First-principles data

WC run on Mn2Co4TlGa (space group R-3m) finished: total magnetic moment per atom = 1.09 μB per atom
EAM (force field) run on omega-phase Ti, (11-20)-plane biaxial strain: +1.6% finished: lowest optical phonon frequency at Γ (imaginary shown as negative) = -81.48 cm⁻¹
PET-OMat-S (machine-learned potential) run on MnNi2Pt (space group R-3m) (remark: not the ground state) finished: bulk modulus B = 155 GPa
r²SCAN run on RbAgO (space group I4/mmm), -1.5% biaxial strain in the (100) plane, other dimensions held finished: ⟨dNN⟩ = 2.298 Å, shortest O–X distance (X in the first shell) = 2.046 Å, maximum first-shell O–neighbour separation r_max = 2.047 Å
PET-OMat-S (machine-learned potential) run on Hf2NbO8Zr (space group P-4m2), (001) biaxial strain, ε∥ = +2.4%, ε⊥ = 0 finished: strain energy = 21.72 meV/atom, mean in-plane stress (negative in compression) = 12.31 GPa
GGA-PBE run on HfO6Sr2Zr (space group P4/m) finished: electron effective mass = 0.53 m₀
GGA-PBE run on Bi3Ca2Mg4P (space group Cm) finished: heat of formation = -0.62 eV per atom
GGA-PBEsol run on C2SiV (space group P63mc), lattice fixed to that of TaSiC2 finished: ⟨dNN⟩ = 1.968 Å, average of the 4 shortest interatomic distances from the V site = 2.022 Å
HSE run on AsKNa2O4 (space group I-42m) finished: calculated bandgap = 5.48 eV
GGA-PBE run on WMoCo6 (space group P-6m2), at 5 GPa finished: unit-cell parameter a = 5.072 Å, cell parameter along the c axis = 4.063 Å, mass density = 11.62 g/cm3, ⟨dNN⟩ = 2.480 Å, shortest W–X distance (X in the first shell) = 2.531 Å, maximum first-shell W–neighbour separation r_max = 2.536 Å
BLYP run on CaPt5 (space group P6/mmm) finished: mean density of states in a window of roughly ±0.2 eV centred on EF = 0.574 states/eV per atom
GGA-PBE run on Ga2Ir (space group P4/mmm) finished: calculated bandgap = 0.00 eV
LDA run on Ti2N2O (space group Cmc21) (remark: doubtful) finished: mh* (harmonic average over directions) = 1.757 m₀
RPBE run on Rb2Se3 (space group Cmc21), [010] axis strained uniaxially by -0.75% finished: mh* (harmonic average over directions) = 1.454 m₀
GGA-PBEsol run on Si4Ti3V (space group Pmmm), (001)-plane biaxial strain: -0.5% finished: unit-cell parameter a = 3.482 Å, lattice parameter b = 4.163 Å, cell parameter along the c axis = 7.554 Å, mass density = 4.653 g/cm3, ⟨dNN⟩ = 2.556 Å, shortest V–X distance (X in the first shell) = 2.539 Å
GGA-PBEsol run on Ag3Bi2In3 (space group Pm), (001)-plane biaxial strain: +2% finished: mean density of states in a window of roughly ±0.2 eV centred on EF = 0.393 states/eV per atom, strain energy = -0.334 meV/atom, mean in-plane stress (negative in compression) = 0.141 GPa